Calculated properties

iridium oxide (IrO2), (100)-cut slab, film thickness ~9 Å
functional: PBE
density of states N(E) averaged over approximately E_F ± 0.2 eV: 0.757 states/eV per atom

CoAuSi2 (cobalt gold silicide) (Pmn2_1, #31)
functional: PBEsol
density of states N(E) averaged over approximately E_F ± 0.2 eV: 0.350 states/eV per atom

WMoSi4 (tungsten molybdenum silicide) (I4_1/amd, #141), (001) surface plane, film 15.6 angstroms in thickness
functional: r2SCAN
density of states N(E) averaged over approximately E_F ± 0.2 eV: 0.209 states/eV per atom

intermetallic MgLuLi2 (Fm-3m, #225), (110) surface plane, film 5.0 angstroms in thickness
functional: PBE
density of states N(E) averaged over approximately E_F ± 0.2 eV: 0.979 states/eV per atom

nickel monoaluminide (NiAl), (110)-cut slab, approx. thickness 14 Å, Fe instead of the outermost Al
functional: PBE
density of states N(E) averaged over approximately E_F ± 0.2 eV: 0.655 states/eV per atom
spin polarisation of the electronic states near the Fermi level: -35.47 %
maximum atom-resolved spin moment: 3.007 Bohr magnetons

TiVO4 (Cmmm)
functional: PBEsol
density of states N(E) averaged over approximately E_F ± 0.2 eV: 0.461 states/eV per atom
spin polarisation of the electronic states near the Fermi level: 97.37 %
maximum atom-resolved spin moment: 0.735 Bohr magnetons

intermetallic PdNi (R-3m, #166), (11-20) surface plane, film 6.6 angstroms in thickness
functional: PBE
density of states N(E) averaged over approximately E_F ± 0.2 eV: 1.572 states/eV per atom
spin polarisation of the electronic states near the Fermi level: -77.43 %
maximum atom-resolved spin moment: 0.907 Bohr magnetons

AuCu3-type LaPd3
functional: r2SCAN
remark: doubtful
density of states N(E) averaged over approximately E_F ± 0.2 eV: 0.227 states/eV per atom

iron monoboride (FeB) (Cmcm, #63), (001) surface plane, film 5.9 angstroms in thickness
functional: PBE
density of states N(E) averaged over approximately E_F ± 0.2 eV: 0.776 states/eV per atom
spin polarisation of the electronic states near the Fermi level: -51.73 %
maximum atom-resolved spin moment: 1.663 Bohr magnetons

TiMoN (titanium molybdenum nitride) (I4_1md, #109), (110) surface plane, film 7.4 angstroms in thickness
functional: r2SCAN
density of states N(E) averaged over approximately E_F ± 0.2 eV: 0.777 states/eV per atom

1T-cobalt ditelluride, two-dimensional structure, 3 monolayers
functional: PBE
density of states N(E) averaged over approximately E_F ± 0.2 eV: 0.607 states/eV per atom

PdNb2S6 (palladium niobium sulfide) (C2/m, #12), two-dimensional structure, 2 monolayers
functional: r2SCAN+D3(BJ)
density of states N(E) averaged over approximately E_F ± 0.2 eV: 0.145 states/eV per atom

beta-tin silicon, (110) surface plane, film 16.9 angstroms in thickness
functional: WC
density of states N(E) averaged over approximately E_F ± 0.2 eV: 0.438 states/eV per atom

Hf3CN2 (Immm), (010) surface, 6.9 Å film
functional: revPBE
density of states N(E) averaged over approximately E_F ± 0.2 eV: 0.256 states/eV per atom

fcc indium, (001) surface plane, film 7.2 angstroms in thickness
functional: PBEsol
remark: doubtful
density of states N(E) averaged over approximately E_F ± 0.2 eV: 0.395 states/eV per atom

HfTiTaN3 (hafnium titanium tantalum nitride) (P3m1, #156), (11-20) surface plane, film 4.6 angstroms in thickness
functional: PBE
density of states N(E) averaged over approximately E_F ± 0.2 eV: 0.562 states/eV per atom